Simulation summary

HSE03 predicts that Rh_Hf^× in Hf2V3Rh in No. 166 (24 atoms/cell) has a DOS within ~0.4 eV of EF of 0.769 states/eV per atom.
PBEsol predicts that the (110) surface of MnFe2PdNi2 in P4/mmm (7.4 Å film) has a DOS within ~0.2 eV of EF of 0.929 states/eV per atom, an electron spin polarization in an energy window around EF of -57.99 % and a maximum local spin moment of 3.875 μB.
r²SCAN50 gives V_Ga^× (site 4 of 4) in In3Ga4AlN8 in No. 156 (48 atoms/cell) a net spin magnetization integrated over the cell of 3 μB and a maximum local spin moment of 0.570 μB.
rev-vdW-DF2 predicts that InHBr (001) in No. 12 (t_film = 17.9 Å) has an electron affinity of 3.18 eV.
r²SCAN+D3(BJ) predicts that a freestanding sheet of V2Te3 in No. 12 (layer number N = 1) has a mean NN distance of 2.661 Å, an out-of-plane distance between the outermost atoms of 4.620 Å, a cell parameter a of 3.321 Å and a unit-cell edge length b of 19.60 Å.
rev-vdW-DF2 predicts that Hf2CoCu3Al2 in No. 156 has a DOS within ~0.4 eV of EF of 0.528 states/eV per atom.
MACE-MPA-0 (machine-learned potential) gives NbNi2Al5 in No. 139 a softest optical mode frequency at q = 0 (negative if unstable) of 136.6 cm^-1.
HISS predicts that Mo_W (site 2 of 4) in W4Ni3 in No. 1 (site fraction 1/16) has a DOS within ~0.4 eV of EF of 0.557 states/eV per atom.